Task: estimate the r2SCAN+rVV10 result for a single Cu adatom on monolayer MoS2 under 1.5% of biaxial tension.
Answer: distance to the nearest S atom (at the easiest hop's saddle) 2.20 Å, height above the clean surface's outermost atom (at the easiest hop's saddle) 1.49 Å, Bader charge (at the easiest hop's saddle) 0.41 e and magnitude of its Hirshfeld spin moment (at the easiest hop's saddle) 0.28 μB